DFT results

PBEsol run on ordered MgS0.2Se0.8(010) slab [Immm, No. 71], 8.1-Å-thick slab finished: ionization potential = 5.24 eV
r2SCAN run on Mo2FeB2 [P4/mbm] finished: density of states within about 0.4 eV of the Fermi level = 0.454 states/eV per atom, spin polarisation near the Fermi level = 7.42 %, largest spin moment on one atom = 2.422 μB
HSE06 run on ScYNa2Se4 [P2/m, No. 10], S_Se defect (next to 3 Na, 2 Sc and 1 Y), 12.5% S doping finished: lattice constant a = 6.941 Å, lattice constant b = 4.006 Å, lattice constant c = 7.282 Å, mean distance from the doped site to its 6 nearest neighbours = 2.867 Å, change in volume per atom = -1.456 %
MACE-MPA-0 (machine-learned potential) run on Mo2TiZr3N6 [C2/m, No. 12] finished: formation energy = -1.04 eV per atom
PBEsol run on SrRu2Ga5 [C2/m] finished: volume = 18.2 Å³ per atom
r2SCAN run on Hf2RhZn, (110) film, about 9 Å thick, with Au for the outermost Rh finished: density of states within about 0.2 eV of the Fermi level = 0.921 states/eV per atom
r2SCAN+SOC run on PtLa4 [I4/m, No. 87], Zn_Pt defect, 1 in every 5 substituted finished: substitution energy = 1.56 eV
r2SCAN+SOC run on Sn3AuPd4Ba2 [P-4m2, No. 115], Si_Sn defect (5-fold site), 16.7% Si doping finished: density of states within about 0.4 eV of the Fermi level = 0.492 states/eV per atom
PBEsol+DMFT run on SnFe3Ta2 [P6_3/mmc, No. 194] finished: largest lasting moment of a d shell in the paramagnet = 1.251 μB, largest instantaneous moment of a d shell = 2.099 μB
SevenNet-l3i5 (machine-learned potential) run on TaTi(100) slab [P4/nmm, No. 129], 4.9-Å-thick slab finished: surface energy = 1.84 J/m²
HSE06 run on GaTi3C(110) slab [C2/m, No. 12], 8.9-Å-thick slab finished: work function = 2.93 eV
LDA run on CaMgGa2Al [I-4m2], (100) surface, 10.6 Å film finished: density of states within about 0.2 eV of the Fermi level = 0.420 states/eV per atom
HSE06 run on MoInF6 [R-3], W substituting for Mo, 1 in 4 finished: lattice constant a = 5.507 Å, lattice constant c = 14.35 Å, mean distance from the doped site to its 6 nearest neighbours = 2.062 Å, change in volume per atom = -0.220 %
PBEsol run on NiIr2Ca2(100) slab [Immm, No. 71], 4.3-Å-thick slab (remark: doubtful: the average over energy may be far from the value at the Fermi level itself, and can even change the other way) finished: density of states within about 0.2 eV of the Fermi level = 1.130 states/eV per atom
TM run on α-TeO2 [P41212], (101) surface, 4.1 Å film (remark: doubtful: it includes the strain energy of another functional's geometry) finished: surface energy = 0.35 J/m²
r2SCAN run on CuCo2Ru [I-4m2, No. 119], neutral Ru_Cu defect, 36-atom host supercell finished: mean outward shift of the defect site's first shell of neighbours = 0.019 Å, largest shift of a host atom = 0.041 Å
r2SCAN run on Nb3Cr [Fm-3m], neutral Nb vacancy (next to 4 Cr and 4 Nb), 32-atom cell, Nb-rich finished: formation energy = 3.09 eV
PBEsol run on Cu2GeS2Te(100) slab [Imm2, No. 44], 3.9-Å-thick slab finished: surface energy = 0.36 J/m²
PBEsol run on AlGaIn2Te4 [I-42m, No. 121], Cd_In defect, 1 in every 8 substituted (remark: doubtful: the cell's symmetry or starting geometry may have kept it from a lower structure) finished: substitution energy = 0.54 eV
PBEsol run on IrFe4Cr [F-43m, No. 216], neutral V_Cr defect, 24-atom host supercell (remark: doubtful) finished: mean outward shift of the defect site's first shell of neighbours = -0.001 Å, largest shift of a host atom = 0.007 Å
MS0 run on Sn2AuPd3Sb6 [R-3, No. 148], neutral Pd_i defect, 24-atom host supercell finished: density of states within about 0.4 eV of the Fermi level = 0.404 states/eV per atom
r2SCAN run on Co2Nb [Fd-3m, No. 227], Na_Nb defect, 1 in every 8 substituted finished: density of states within about 0.4 eV of the Fermi level = 1.057 states/eV per atom, spin polarisation near the Fermi level = -14.04 %, largest spin moment on one atom = 1.701 μB
HSE06 run on Ti4HfC2N3 [C2/m, No. 12], neutral V_N defect (next to 1 Hf and 5 Ti), 30-atom host supercell finished: density of states within about 0.4 eV of the Fermi level = 0.257 states/eV per atom
PET-OMat-S+D3(BJ) (machine-learned potential) run on Ga3P2As [C222, No. 21], neutral Ga_P defect (site 3 of 3), 24-atom host supercell, chemical potentials taken from the elemental phases finished: formation energy = 2.25 eV
PBEsol run on Bi3Sc6Te2S [C2/m, No. 12] finished: formation energy = -1.07 eV per atom
PBEsol run on MoVTa [P4/nmm, No. 129] finished: density of states within about 0.2 eV of the Fermi level = 1.048 states/eV per atom
rVV10 run on VZrI6 [P-31m, No. 162], Se_I defect, 1 in every 18 substituted (remark: not the ground state) finished: substitution energy = 0.79 eV
r2SCAN run on Ga2Rh4La3 [C2/m, No. 12], neutral La_i defect, 27-atom host supercell finished: density of states within about 0.4 eV of the Fermi level = 0.600 states/eV per atom
PET-OMat-S (machine-learned potential) run on Sn3Y10Te3 [P-62m, No. 189], neutral Te_i defect, 32-atom host supercell, chemical potentials taken from the elemental phases finished: formation energy = -2.05 eV
r2SCAN+D3(BJ) run on HfAg2RbCsSe4 [P2, No. 3], neutral V_Ag defect (site 1 of 2), 36-atom host supercell, chemical potentials taken from the elemental phases finished: formation energy = 1.31 eV
HSE06 run on PdSiS3 [C2/m, No. 12], Bi_Pd defect, 1 in every 6 substituted (remark: doubtful: a hybrid seldom loses a moment, so this one has probably kept a false state from its start) finished: calculated widest gap near the Fermi level = 1.590 eV, calculated gap between filled and empty levels = 0.000 eV, net spin moment of the cell = 0.000 μB, largest spin moment on one atom = 0.000 μB
SG4 run on Mo4TaS10 [Cm, No. 8] (remark: doubtful: it includes the strain energy of another functional's geometry) finished: formation energy = -0.97 eV per atom